According to LAK on r2SCAN geometries, a Ga atom (bonded to 5 O; 3.69 Å from the defect) at an O vacancy holding one H (charge +1; as H on metal; the missing O was bonded to 1 In and 3 Ga; nearest metals Ga at 2.0 Å, In at 2.3 Å, Ga at 2.4 Å, Ga at 2.9 Å and In at 3.6 Å) in a-InGaO (In:Ga = 1:5) (remark: such values missed their lab check; a learned potential made the glass) has a ⁷¹Ga C_Q of -19.9 MHz.